Q: What does r²SCAN give for Y<sub>2</sub>Fe<sub>9</sub>Si<sub>8</sub> (yttrium iron silicide) (R-3m)?
A: The total magnetic moment per atom is 0.00 μB/atom.

Task: estimate the r²SCAN+U result for TiO (titanium oxide) (Pm-3m).
Answer: calculated density 4.67 g/cm3 and DOS at the Fermi level 0.355 per eV per atom
As measured, TiO (NaCl type, Fm-3m) has a density of 4.93 g/cm³ (vacancies on both sublattices).

Task: estimate the r²SCAN result for BaHgO<sub>2</sub> (barium mercury oxide) (P6<sub>3</sub>/mmc).
Answer: calculated direct band gap 3.28 eV

Q: What does r²SCAN give for CrRh2O6 (P42/mnm)?
A: The calculated electronic band gap is 0.00 eV.